Computed values

According to r²SCAN+SOC, holes in CaMgGe (Pnma) (remark: The undoped crystal's own electrons and holes change the coefficient by 10 μV/K or more up to 10¹⁸ per cm³ at 300 K, up to 10¹⁹ at 600 K and up to 10²⁰ at 900 K, and the second set's often at heavier doping and lower temperature too. Those values, of which some even have their sign reversed, hang on the gap, and on giving electrons and holes the same relaxation time. r2SCAN usually makes a gap too narrow. HSE06 gives these bands a gap of 0.27 eV) has a Seebeck coefficient α for a doping density of 1e+18/cm³ at 600 K of 3 μV K⁻¹, a Seebeck coefficient α for a doping density of 1e+19/cm³ at 600 K of 117 μV K⁻¹, a Seebeck coefficient α for a doping density of 1e+20/cm³ at 600 K of 147 μV K⁻¹ and a Seebeck coefficient α for a doping density of 1e+21/cm³ at 600 K of 67 μV K⁻¹.